Computed values

| formula | space group | system | method | remark | result |
|---|---|---|---|---|---|
| Ir3Ni | Fmmm | - | r2SCAN | - | density of states within about 0.4 eV of the Fermi energy 1.170 states/eV per atom |
| TiMnTe8 | P422 | - | HISS | doubtful: it relaxed to a cell whose proportions differ from the given one's by over 8% | density of states within about 0.4 eV of the Fermi energy 0.279 states/eV per atom; DOS spin polarization near EF 18.63 %; largest on-site spin moment 4.648 μB |
| TiNbCo8Al2 | P3m1 | - | PBEsol | - | density of states within about 0.4 eV of the Fermi energy 1.253 states/eV per atom; DOS spin polarization near EF -15.93 %; largest on-site spin moment 0.884 μB |
| CaNiRuGe2 | I-4m2 | Mo substituting for Ru, 1 in 5 | WC | - | density of states within about 0.4 eV of the Fermi energy 0.468 states/eV per atom |